Simulation summary

Boltzmann equation in PET-MAD (on a structure that the potential relaxed and DFT didn't) run on ilmenite-type CaSnO₃, temperature: 300 finished: mean lattice thermal conductivity κL at room temperature (BTE, machine learning potential) = 11.60 W m-1 K-1, lattice thermal conductivity along the most conductive direction at room temperature from the Boltzmann transport equation with a machine-learned potential = 12.70 W m-1 K-1, lattice thermal conductivity along the least conductive direction at room temperature (BTE, machine-learned potential) = 9.40 W m-1 K-1, ratio of maximum to minimum directional lattice thermal conductivity at room temperature from the Boltzmann transport equation with a machine learning interatomic potential = 1.35, orientation-averaged phonon thermal conductivity at room temperature excluding phonon-isotope scattering (BTE with MLIP force constants) = 11.70 W m-1 K-1, mean ratio of phonon linewidth to phonon frequency at room temperature from the Boltzmann equation with MLIP force constants = 1.5 %; vs experimental value: CaSnO3 (Pnma): thermal conductivity 0.03 W/(cm K) (ceramic, 337.4 K, sample density 5.08 g/cm3, water absorption 0.57%, longitudinal heat flow)
Boltzmann equation in PET-MAD, on a structure that the potential relaxed and DFT didn't run on Cd₂Pt₃O₈ (cadmium platinum oxide) (space group C2/m, no. 12), temperature: 300 finished: mean lattice thermal conductivity κL at room temperature (BTE, machine learning potential) = 11.47 W m-1 K-1, lattice thermal conductivity along the most conductive direction at room temperature from the Boltzmann transport equation with a machine-learned potential = 14.70 W m-1 K-1, lattice thermal conductivity along the least conductive direction at room temperature (BTE, machine-learned potential) = 5.84 W m-1 K-1, ratio of maximum to minimum directional lattice thermal conductivity at room temperature from the Boltzmann transport equation with a machine learning interatomic potential = 2.52, orientation-averaged phonon thermal conductivity at room temperature excluding phonon-isotope scattering (BTE with MLIP force constants) = 11.60 W m-1 K-1, mean ratio of phonon linewidth to phonon frequency at room temperature from the Boltzmann equation with MLIP force constants = 1.0 %
Boltzmann equation in PET-MAD, on a structure that the potential relaxed and DFT didn't run on K₃Na₃As₂ (potassium sodium arsenide) (space group P2₁/m, no. 11), temperature: 300 finished: mean lattice thermal conductivity κL at room temperature (BTE, machine learning potential) = 0.64 W m-1 K-1, lattice thermal conductivity along the most conductive direction at room temperature from the Boltzmann transport equation with a machine-learned potential = 0.74 W m-1 K-1, lattice thermal conductivity along the least conductive direction at room temperature (BTE, machine-learned potential) = 0.56 W m-1 K-1, ratio of maximum to minimum directional lattice thermal conductivity at room temperature from the Boltzmann transport equation with a machine learning interatomic potential = 1.31, orientation-averaged phonon thermal conductivity at room temperature excluding phonon-isotope scattering (BTE with MLIP force constants) = 0.64 W m-1 K-1, mean ratio of phonon linewidth to phonon frequency at room temperature from the Boltzmann equation with MLIP force constants = 6.5 %
Boltzmann equation in PET-MAD, on a structure that the potential relaxed and DFT didn't run on BaICl (space group P-62m), temperature: 300 finished: mean lattice thermal conductivity κL at room temperature (BTE, machine learning potential) = 0.87 W m-1 K-1, lattice thermal conductivity along the most conductive direction at room temperature from the Boltzmann transport equation with a machine-learned potential = 0.90 W m-1 K-1, lattice thermal conductivity along the least conductive direction at room temperature (BTE, machine-learned potential) = 0.85 W m-1 K-1, ratio of maximum to minimum directional lattice thermal conductivity at room temperature from the Boltzmann transport equation with a machine learning interatomic potential = 1.07, orientation-averaged phonon thermal conductivity at room temperature excluding phonon-isotope scattering (BTE with MLIP force constants) = 0.87 W m-1 K-1, mean ratio of phonon linewidth to phonon frequency at room temperature from the Boltzmann equation with MLIP force constants = 4.3 %
Boltzmann equation in PET-MAD, on a structure that the potential relaxed and DFT didn't run on LaAcO₂Te (space group P4/mmm, no. 123), temperature: 300 finished: mean lattice thermal conductivity κL at room temperature (BTE, machine learning potential) = 7.83 W m-1 K-1, lattice thermal conductivity along the most conductive direction at room temperature from the Boltzmann transport equation with a machine-learned potential = 10.54 W m-1 K-1, lattice thermal conductivity along the least conductive direction at room temperature (BTE, machine-learned potential) = 2.40 W m-1 K-1, ratio of maximum to minimum directional lattice thermal conductivity at room temperature from the Boltzmann transport equation with a machine learning interatomic potential = 4.38, orientation-averaged phonon thermal conductivity at room temperature excluding phonon-isotope scattering (BTE with MLIP force constants) = 8.04 W m-1 K-1, mean ratio of phonon linewidth to phonon frequency at room temperature from the Boltzmann equation with MLIP force constants = 1.3 %
Boltzmann equation in PET-MAD, on a structure that the potential relaxed and DFT didn't run on K-Pt compound K₂Pt (space group Fm3̄m, no. 225), temperature: 300 finished: mean lattice thermal conductivity κL at room temperature (BTE, machine learning potential) = 2.47 W m-1 K-1, lattice thermal conductivity along the most conductive direction at room temperature from the Boltzmann transport equation with a machine-learned potential = 2.47 W m-1 K-1, lattice thermal conductivity along the least conductive direction at room temperature (BTE, machine-learned potential) = 2.47 W m-1 K-1, ratio of maximum to minimum directional lattice thermal conductivity at room temperature from the Boltzmann transport equation with a machine learning interatomic potential = 1.00, orientation-averaged phonon thermal conductivity at room temperature excluding phonon-isotope scattering (BTE with MLIP force constants) = 2.48 W m-1 K-1, mean ratio of phonon linewidth to phonon frequency at room temperature from the Boltzmann equation with MLIP force constants = 2.9 %
Boltzmann equation in PET-MAD, on a structure that the potential relaxed and DFT didn't run on NaAg₃O₂ (sodium silver oxide) (space group Ibam, no. 72), temperature: 300 finished: mean lattice thermal conductivity κL at room temperature (BTE, machine learning potential) = 2.47 W m-1 K-1, lattice thermal conductivity along the most conductive direction at room temperature from the Boltzmann transport equation with a machine-learned potential = 3.75 W m-1 K-1, lattice thermal conductivity along the least conductive direction at room temperature (BTE, machine-learned potential) = 1.49 W m-1 K-1, ratio of maximum to minimum directional lattice thermal conductivity at room temperature from the Boltzmann transport equation with a machine learning interatomic potential = 2.52, orientation-averaged phonon thermal conductivity at room temperature excluding phonon-isotope scattering (BTE with MLIP force constants) = 2.49 W m-1 K-1, mean ratio of phonon linewidth to phonon frequency at room temperature from the Boltzmann equation with MLIP force constants = 2.5 %
Boltzmann equation in PET-MAD, on a structure that the potential relaxed and DFT didn't run on Rb₂AgSb (rubidium silver antimonide) (space group Cmcm, no. 63), temperature: 300 finished: mean lattice thermal conductivity κL at room temperature (BTE, machine learning potential) = 0.62 W m-1 K-1, lattice thermal conductivity along the most conductive direction at room temperature from the Boltzmann transport equation with a machine-learned potential = 0.70 W m-1 K-1, lattice thermal conductivity along the least conductive direction at room temperature (BTE, machine-learned potential) = 0.49 W m-1 K-1, ratio of maximum to minimum directional lattice thermal conductivity at room temperature from the Boltzmann transport equation with a machine learning interatomic potential = 1.41, orientation-averaged phonon thermal conductivity at room temperature excluding phonon-isotope scattering (BTE with MLIP force constants) = 0.62 W m-1 K-1, mean ratio of phonon linewidth to phonon frequency at room temperature from the Boltzmann equation with MLIP force constants = 7.2 %
Boltzmann equation in PET-MAD, on a structure that the potential relaxed and DFT didn't run on Na₃AgO₂ (sodium silver oxide) (space group Ibam, no. 72), temperature: 300 finished: mean lattice thermal conductivity κL at room temperature (BTE, machine learning potential) = 4.32 W m-1 K-1, lattice thermal conductivity along the most conductive direction at room temperature from the Boltzmann transport equation with a machine-learned potential = 4.81 W m-1 K-1, lattice thermal conductivity along the least conductive direction at room temperature (BTE, machine-learned potential) = 3.61 W m-1 K-1, ratio of maximum to minimum directional lattice thermal conductivity at room temperature from the Boltzmann transport equation with a machine learning interatomic potential = 1.33, orientation-averaged phonon thermal conductivity at room temperature excluding phonon-isotope scattering (BTE with MLIP force constants) = 4.33 W m-1 K-1, mean ratio of phonon linewidth to phonon frequency at room temperature from the Boltzmann equation with MLIP force constants = 3.4 %
Boltzmann equation in PET-OMAD, on a structure that the potential relaxed and DFT didn't run on Cs₃InSb₂ (cesium indium antimonide) (space group Ibam, no. 72), temperature: 300 finished: mean lattice thermal conductivity κL at room temperature (BTE, machine learning potential) = 0.34 W m-1 K-1, lattice thermal conductivity along the most conductive direction at room temperature from the Boltzmann transport equation with a machine-learned potential = 0.42 W m-1 K-1, lattice thermal conductivity along the least conductive direction at room temperature (BTE, machine-learned potential) = 0.23 W m-1 K-1, ratio of maximum to minimum directional lattice thermal conductivity at room temperature from the Boltzmann transport equation with a machine learning interatomic potential = 1.80, orientation-averaged phonon thermal conductivity at room temperature excluding phonon-isotope scattering (BTE with MLIP force constants) = 0.34 W m-1 K-1, mean ratio of phonon linewidth to phonon frequency at room temperature from the Boltzmann equation with MLIP force constants = 4.8 %
Boltzmann equation in PET-MAD, on a structure that the potential relaxed and DFT didn't run on TlCuHfS₃ (thallium copper hafnium sulfide) (space group Cmcm, no. 63), temperature: 300 finished: mean lattice thermal conductivity κL at room temperature (BTE, machine learning potential) = 1.37 W m-1 K-1, lattice thermal conductivity along the most conductive direction at room temperature from the Boltzmann transport equation with a machine-learned potential = 1.97 W m-1 K-1, lattice thermal conductivity along the least conductive direction at room temperature (BTE, machine-learned potential) = 0.34 W m-1 K-1, ratio of maximum to minimum directional lattice thermal conductivity at room temperature from the Boltzmann transport equation with a machine learning interatomic potential = 5.88, orientation-averaged phonon thermal conductivity at room temperature excluding phonon-isotope scattering (BTE with MLIP force constants) = 1.39 W m-1 K-1, mean ratio of phonon linewidth to phonon frequency at room temperature from the Boltzmann equation with MLIP force constants = 5.8 %
Boltzmann equation in PET-MAD, on a structure that the potential relaxed and DFT didn't run on CsPN₂ (space group C2/c, no. 15), temperature: 300 finished: mean lattice thermal conductivity κL at room temperature (BTE, machine learning potential) = 16.28 W m-1 K-1, lattice thermal conductivity along the most conductive direction at room temperature from the Boltzmann transport equation with a machine-learned potential = 47.09 W m-1 K-1, lattice thermal conductivity along the least conductive direction at room temperature (BTE, machine-learned potential) = 0.73 W m-1 K-1, ratio of maximum to minimum directional lattice thermal conductivity at room temperature from the Boltzmann transport equation with a machine learning interatomic potential = 64.44, orientation-averaged phonon thermal conductivity at room temperature excluding phonon-isotope scattering (BTE with MLIP force constants) = 16.35 W m-1 K-1, mean ratio of phonon linewidth to phonon frequency at room temperature from the Boltzmann equation with MLIP force constants = 3.2 %
Boltzmann equation in PET-MAD, on a structure that the potential relaxed and DFT didn't run on LiHgRhF₆ (lithium mercury rhodium fluoride) (space group P3̄1c, no. 163), temperature: 300 finished: mean lattice thermal conductivity κL at room temperature (BTE, machine learning potential) = 2.23 W m-1 K-1, lattice thermal conductivity along the most conductive direction at room temperature from the Boltzmann transport equation with a machine-learned potential = 2.27 W m-1 K-1, lattice thermal conductivity along the least conductive direction at room temperature (BTE, machine-learned potential) = 2.15 W m-1 K-1, ratio of maximum to minimum directional lattice thermal conductivity at room temperature from the Boltzmann transport equation with a machine learning interatomic potential = 1.06, orientation-averaged phonon thermal conductivity at room temperature excluding phonon-isotope scattering (BTE with MLIP force constants) = 2.23 W m-1 K-1, mean ratio of phonon linewidth to phonon frequency at room temperature from the Boltzmann equation with MLIP force constants = 5.9 %
Boltzmann equation in PET-MAD, on a structure that the potential relaxed and DFT didn't run on YAcBr₆ (yttrium actinium bromide) (space group P6̄, no. 174), temperature: 300 finished: mean lattice thermal conductivity κL at room temperature (BTE, machine learning potential) = 0.88 W m-1 K-1, lattice thermal conductivity along the most conductive direction at room temperature from the Boltzmann transport equation with a machine-learned potential = 1.27 W m-1 K-1, lattice thermal conductivity along the least conductive direction at room temperature (BTE, machine-learned potential) = 0.68 W m-1 K-1, ratio of maximum to minimum directional lattice thermal conductivity at room temperature from the Boltzmann transport equation with a machine learning interatomic potential = 1.88, orientation-averaged phonon thermal conductivity at room temperature excluding phonon-isotope scattering (BTE with MLIP force constants) = 0.88 W m-1 K-1, mean ratio of phonon linewidth to phonon frequency at room temperature from the Boltzmann equation with MLIP force constants = 4.7 %
Boltzmann equation in PET-MAD, on a structure that the potential relaxed and DFT didn't run on CdPdF₄ (cadmium palladium fluoride) (space group C2/m, no. 12), temperature: 300 finished: mean lattice thermal conductivity κL at room temperature (BTE, machine learning potential) = 2.54 W m-1 K-1, lattice thermal conductivity along the most conductive direction at room temperature from the Boltzmann transport equation with a machine-learned potential = 3.27 W m-1 K-1, lattice thermal conductivity along the least conductive direction at room temperature (BTE, machine-learned potential) = 1.70 W m-1 K-1, ratio of maximum to minimum directional lattice thermal conductivity at room temperature from the Boltzmann transport equation with a machine learning interatomic potential = 1.92, orientation-averaged phonon thermal conductivity at room temperature excluding phonon-isotope scattering (BTE with MLIP force constants) = 2.55 W m-1 K-1, mean ratio of phonon linewidth to phonon frequency at room temperature from the Boltzmann equation with MLIP force constants = 7.1 %
Boltzmann equation in PET-OMat, on a structure that the potential relaxed and DFT didn't run on LiTm₂PS₂ (space group P6₃mc, no. 186), temperature: 300 finished: mean lattice thermal conductivity κL at room temperature (BTE, machine learning potential) = 5.90 W m-1 K-1, lattice thermal conductivity along the most conductive direction at room temperature from the Boltzmann transport equation with a machine-learned potential = 7.71 W m-1 K-1, lattice thermal conductivity along the least conductive direction at room temperature (BTE, machine-learned potential) = 2.28 W m-1 K-1, ratio of maximum to minimum directional lattice thermal conductivity at room temperature from the Boltzmann transport equation with a machine learning interatomic potential = 3.38, orientation-averaged phonon thermal conductivity at room temperature excluding phonon-isotope scattering (BTE with MLIP force constants) = 5.93 W m-1 K-1, mean ratio of phonon linewidth to phonon frequency at room temperature from the Boltzmann equation with MLIP force constants = 2.2 %